Simulation summary

crystal & space group & theory & lightness (L*) & CIE a* & b* value & chroma in the CIE L*a*b* colour space \\
\hline
HfAuZn$_{3}$ & Pnma & r2SCAN & 81 & 0.00 & 0.00 & 0.00 \\
BaYS2 & R3m & r2SCAN+rVV10 & 34 & 28 & -7 & 29 \\
dihafnium silicide & I4/mcm & r2SCAN & 75 & 0.00 & 3 & 3 \\
Sc$_{4}$Ir$_{2}$Ga & R-3m & r2SCAN & 72 & 0.00 & 6 & 6 \\
Sc$_{5}$Cu$_{4}$Au & P4/mmm & r2SCAN & 67 & 9 & 12 & 15 \\
TaNb4In & C2/m & r2SCAN & 80 & 0.00 & 4 & 4 \\
CrNi2Ir & P4/mmm & r2SCAN & 86 & 1 & -1 & 1 \\
Th$_{8}$In & I4/mmm & r2SCAN & 90 & 0.00 & -1 & 1 \\
Cu13Ge3MoS16 & P-43n & r2SCAN & 65 & -4 & 11 & 12 \\
La2NiPt3Si4 & P-4m2 & r2SCAN & 72 & 2 & 3 & 4 \\
Ta$_{2}$Nb$_{2}$Ru & I4/mmm & r2SCAN & 83 & 1 & 5 & 5 \\
TaNbWMn & F-43m & r2SCAN & 81 & -2 & -3 & 4 \\
HfRh$_{4}$Zn$_{2}$In & P4/mmm & r2SCAN & 77 & 0.00 & 0.00 & 0.00 \\
Rh$_{5}$Zn$_{2}$InB$_{2}$ & P4/mbm & r2SCAN & 75 & -1 & 1 & 1 \\
Pt$_{3}$Zn & I4/mmm & r2SCAN & 87 & -2 & 5 & 5 \\
In$_{15}$SnBi$_{4}$ & P4/mmm & r2SCAN+rVV10 & 92 & -1 & -1 & 1 \\